With r²SCAN ΔSCF on r²SCAN+rVV10 geometries, we obtain for a surface Ti atom (bonded to 5 O, and to F of the adsorbate; 0.8 Å below the adsorbate-free surface's top heavy atom) beside intact adsorbed hexafluoroacetylacetone (enol) on TiO₂(101) (anatase, clean surface) (coverage = 0.86/nm2) (remark: its lab check passed, but had no case like this; at best metastable, as a reacted form is lower; less sure for a transition metal in a compound) a Ti 2p3/2 CLS in the initial-state approximation, relative to the substrate peak of -0.41 eV.